Computed values

Within DFT-r2SCAN, AlPdNi4As (P4/mmm, #123) is found to have an arsenic 4s occupation number per atom of 1.6, a normalized first moment of the occupied As 4s projected density of states about EF of -12.91 eV, an arsenic 4p occupation number per atom of 3.8 and a normalized first moment of the occupied As 4p projected density of states about EF of -5.32 eV. Sc2Sr2Sb2S (I4/mmm, #139) was studied in r²SCAN+rVV10, where its scandium 3d occupation number per atom equals 2.0, its normalized first moment of the occupied Sc 3d projected density of states about EF equals -2.71 eV, its antimony 5s occupation number per atom equals 1.7, its normalized first moment of the occupied Sb 5s projected density of states about EF equals -9.83 eV, its antimony 5p occupation number per atom equals 4.5 and its normalized first moment of the occupied Sb 5p projected density of states about EF equals -2.95 eV. Within DFT-r2SCAN, Zr3PN6 (Cmc21, #36) is found to have a zirconium 4d occupation number per atom of 2.0, a normalized first moment of the occupied Zr 4d projected density of states about EF of -3.25 eV, a phosphorus 3p occupation number per atom of 1.1, a normalized first moment of the occupied P 3p projected density of states about EF of -5.20 eV, a nitrogen 2p occupation number per atom of 4.2 and a normalized first moment of the occupied N 2p projected density of states about EF of -2.74 eV. In3CoLa3Ge2 (P-62m, #189) was studied in DFT-r2SCAN, where its lanthanum 5d occupation number per atom equals 2.2, its normalized first moment of the occupied La 5d projected density of states about EF equals -2.25 eV, its lanthanum 4f occupation number per atom equals 0.2, its normalized first moment of the occupied La 4f projected density of states about EF equals -1.61 eV, its cobalt 3d occupation number per atom equals 7.8 and its normalized first moment of the occupied Co 3d projected density of states about EF equals -1.85 eV. Within DFT-r2SCAN, Nb5Sr4BaO15 (P4/mmm, #123) is found to have a barium 5p occupation number per atom of 5.9, a normalized first moment of the occupied Ba 5p projected density of states about EF of -14.27 eV, a niobium 4d occupation number per atom of 3.0, a normalized first moment of the occupied Nb 4d projected density of states about EF of -5.50 eV, an oxygen 2p occupation number per atom of 5.0 and a normalized first moment of the occupied O 2p projected density of states about EF of -6.08 eV. Within r²SCAN+rVV10, Ni3Fr2Se4 (Fmmm, #69) is found to have a nickel 3d occupation number per atom of 8.8, a normalized first moment of the occupied Ni 3d projected density of states about the VBM of -1.39 eV, a selenium 4p occupation number per atom of 4.7 and a normalized first moment of the occupied Se 4p projected density of states about the VBM of -3.41 eV. Within r²SCAN+rVV10, TiY2Tl2S6 (C2/m, #12) is found to have a sulfur 3p occupation number per atom of 4.7 and a normalized first moment of the occupied S 3p projected density of states about the VBM of -2.59 eV. CaSi7N10 (Pc, #7) was studied in DFT-r2SCAN, where its silicon 3p occupation number per atom equals 1.1, its normalized first moment of the occupied Si 3p projected density of states about the VBM equals -4.95 eV, its nitrogen 2p occupation number per atom equals 4.6 and its normalized first moment of the occupied N 2p projected density of states about the VBM equals -3.48 eV. Within DFT-r2SCAN, RhNi2Mn3As3 (Amm2, #38) is found to have a manganese 3d occupation number per atom of 5.5, a normalized first moment of the occupied Mn 3d projected density of states about EF of -3.39 eV, a nickel 3d occupation number per atom of 8.9, a normalized first moment of the occupied Ni 3d projected density of states about EF of -2.27 eV, a rhodium 4d occupation number per atom of 8.4 and a normalized first moment of the occupied Rh 4d projected density of states about EF of -3.18 eV. Within DFT-r2SCAN, Zn3Ir2La2 (C2/m, #12) is found to have a zinc 3d occupation number per atom of 9.9 and a normalized first moment of the occupied Zn 3d projected density of states about EF of -7.27 eV. C24H34O6 (C2, #5) was studied in r²SCAN+rVV10, where its carbon 2p occupation number per atom equals 2.8, its normalized first moment of the occupied C 2p projected density of states about the VBM equals -5.37 eV, its hydrogen 1s occupation number per atom equals 0.7, its normalized first moment of the occupied H 1s projected density of states about the VBM equals -5.58 eV, its oxygen 2p occupation number per atom equals 4.2 and its normalized first moment of the occupied O 2p projected density of states about the VBM equals -4.58 eV. Within r²SCAN+U+rVV10, CuAgBaBr5 (C2/c, #15) is found to have a bromine 4p occupation number per atom of 5.6 and a normalized first moment of the occupied Br 4p projected density of states about EF of -2.54 eV. D022 tantalum trialuminide was studied in DFT-r2SCAN, where its tantalum 5d occupation number per atom equals 4.6, its normalized first moment of the occupied Ta 5d projected density of states about EF equals -2.42 eV, its aluminum 3p occupation number per atom equals 2.1 and its normalized first moment of the occupied Al 3p projected density of states about EF equals -4.20 eV. Within DFT-r2SCAN, In3RhY8 (P63mc, #186) is found to have an yttrium 4d occupation number per atom of 2.0, a normalized first moment of the occupied Y 4d projected density of states about EF of -1.58 eV, a rhodium 4d occupation number per atom of 8.3, a normalized first moment of the occupied Rh 4d projected density of states about EF of -2.70 eV, an indium 5s occupation number per atom of 1.2 and a normalized first moment of the occupied In 5s projected density of states about EF of -5.87 eV. Au2CeGe2 (C2/m, #12) was studied in DFT-r2SCAN, where its germanium 4s occupation number per atom equals 1.4, its normalized first moment of the occupied Ge 4s projected density of states about EF equals -9.13 eV, its germanium 4p occupation number per atom equals 3.0 and its normalized first moment of the occupied Ge 4p projected density of states about EF equals -3.72 eV. InNiLa (Pnma, #62) was studied in DFT-r2SCAN, where its lanthanum 5d occupation number per atom equals 2.3, its normalized first moment of the occupied La 5d projected density of states about EF equals -2.30 eV, its lanthanum 4f occupation number per atom equals 0.2, its normalized first moment of the occupied La 4f projected density of states about EF equals -1.55 eV, its nickel 3d occupation number per atom equals 8.9 and its normalized first moment of the occupied Ni 3d projected density of states about EF equals -1.84 eV. MnRbHP3O10 (C2, #5) was studied in r²SCAN+U, where its phosphorus 3p occupation number per atom equals 1.1, its normalized first moment of the occupied P 3p projected density of states about the VBM equals -6.22 eV, its oxygen 2p occupation number per atom equals 5.0 and its normalized first moment of the occupied O 2p projected density of states about the VBM equals -3.72 eV. Re3MgLa5O16 (P-1, #2) was studied in DFT-r2SCAN, where its lanthanum 5d occupation number per atom equals 1.1, its normalized first moment of the occupied La 5d projected density of states about the VBM equals -4.96 eV, its lanthanum 4f occupation number per atom equals 0.2, its normalized first moment of the occupied La 4f projected density of states about the VBM equals -3.91 eV, its rhenium 5d occupation number per atom equals 4.3 and its normalized first moment of the occupied Re 5d projected density of states about the VBM equals -5.41 eV. PuHg3O2F6 (Cmmm, #65) was studied in r²SCAN+rVV10, where its oxygen 2p occupation number per atom equals 5.1, its normalized first moment of the occupied O 2p projected density of states about the VBM equals -2.69 eV, its fluorine 2p occupation number per atom equals 5.5 and its normalized first moment of the occupied F 2p projected density of states about the VBM equals -3.80 eV. Within DFT-r2SCAN, AuPdScY (Amm2, #38) is found to have an yttrium 4d occupation number per atom of 2.1, a normalized first moment of the occupied Y 4d projected density of states about EF of -2.53 eV, a scandium 3d occupation number per atom of 1.7, a normalized first moment of the occupied Sc 3d projected density of states about EF of -1.92 eV, a palladium 4d occupation number per atom of 9.3 and a normalized first moment of the occupied Pd 4d projected density of states about EF of -3.35 eV. C6H12N2O4Pd (P-1, #2) was studied in r²SCAN+rVV10, where its carbon 2p occupation number per atom equals 2.6, its normalized first moment of the occupied C 2p projected density of states about the VBM equals -5.26 eV, its oxygen 2p occupation number per atom equals 4.7 and its normalized first moment of the occupied O 2p projected density of states about the VBM equals -3.34 eV. (H3O)Na3(UO2)2(SeO3)4·H2O (P-1, #2) was studied in r²SCAN+rVV10, where its uranium 6d occupation number per atom equals 1.7, its normalized first moment of the occupied U 6d projected density of states about the VBM equals -3.48 eV, its uranium 5f occupation number per atom equals 2.6, its normalized first moment of the occupied U 5f projected density of states about the VBM equals -1.83 eV, its hydrogen 1s occupation number per atom equals 0.4 and its normalized first moment of the occupied H 1s projected density of states about the VBM equals -7.66 eV. CuRhLa2As2O2 (P-4m2, #115) was studied in DFT-r2SCAN, where its oxygen 2p occupation number per atom equals 4.7 and its normalized first moment of the occupied O 2p projected density of states about EF equals -4.07 eV. P-gold(I) bromide was studied in r²SCAN+rVV10, where its gold 5d occupation number per atom equals 9.7, its normalized first moment of the occupied Au 5d projected density of states about the VBM equals -3.35 eV, its bromine 4p occupation number per atom equals 5.3 and its normalized first moment of the occupied Br 4p projected density of states about the VBM equals -3.51 eV. Within r²SCAN+rVV10, Ca3Sb4 (Cmcm) is found to have an antimony 5s occupation number per atom of 1.8, a normalized first moment of the occupied Sb 5s projected density of states about EF of -9.26 eV, an antimony 5p occupation number per atom of 4.1 and a normalized first moment of the occupied Sb 5p projected density of states about EF of -2.58 eV. HfNbSb (Pmmn) was studied in DFT-r2SCAN, where its antimony 5p occupation number per atom equals 3.5 and its normalized first moment of the occupied Sb 5p projected density of states about EF equals -4.28 eV. Within DFT-r2SCAN, ordered Mg0.2Zn0.8Ni (P4/mmm, #123) is found to have a nickel 3d occupation number per atom of 9.1, a normalized first moment of the occupied Ni 3d projected density of states about EF of -1.77 eV, a zinc 3d occupation number per atom of 10 and a normalized first moment of the occupied Zn 3d projected density of states about EF of -7.42 eV. Ba10As4O3 (I4/mmm, #139) was studied in r²SCAN+rVV10, where its oxygen 2p occupation number per atom equals 5.3 and its normalized first moment of the occupied O 2p projected density of states about EF equals -4.53 eV. cubic lead scandium tantalate (Fm-3m, #225) was studied in DFT-r2SCAN, where its tantalum 5d occupation number per atom equals 2.3, its normalized first moment of the occupied Ta 5d projected density of states about the VBM equals -3.71 eV, its oxygen 2p occupation number per atom equals 4.9 and its normalized first moment of the occupied O 2p projected density of states about the VBM equals -2.10 eV. Within DFT-r2SCAN, Zn2Cu2La (I4/mmm, #139) is found to have a zinc 3d occupation number per atom of 10 and a normalized first moment of the occupied Zn 3d projected density of states about EF of -7.38 eV. ordered Ba0.5Ca0.5Zn5 (Pmmm, #47) was studied in DFT-r2SCAN, where its barium 5p occupation number per atom equals 6.0, its normalized first moment of the occupied Ba 5p projected density of states about EF equals -13.42 eV, its zinc 3d occupation number per atom equals 10 and its normalized first moment of the occupied Zn 3d projected density of states about EF equals -7.57 eV. Al2MoV5 (I4/mmm, #139) was studied in DFT-r2SCAN, where its vanadium 3d occupation number per atom equals 3.9, its normalized first moment of the occupied V 3d projected density of states about EF equals -1.71 eV, its molybdenum 4d occupation number per atom equals 5.4, its normalized first moment of the occupied Mo 4d projected density of states about EF equals -2.52 eV, its aluminum 3p occupation number per atom equals 2.5 and its normalized first moment of the occupied Al 3p projected density of states about EF equals -3.05 eV.